First-principles data

Crystal  Case  Method  Remark  ⁷¹Ga quadrupole coupling C_Q (eQV_zz/h) [MHz]
a-InGaZnO4 at a low density of 5.53 g/cm³  Ga atom (bonded to 5 O; 3.40 Å from the defect) at an O vacancy holding one H (charge -1; as H on metal; the missing O was bonded to 1 Ga and 2 Zn; nearest metals Zn at 1.8 Å, Zn at 2.5 Å, Ga at 2.7 Å, Zn at 3.4 Å and Ga at 3.8 Å)  HSE06 on r²SCAN geometries  such values missed their lab check; a learned potential made the glass; metals trap two of the electrons, and in HSE06 such forms are almost never as stable as charge +1  -15.4